First-principles data

At the r2SCAN meta-GGA level, CaGe$_{2}$F$_{6}$ (C2/c) shows a volume of 20 Å3/atom.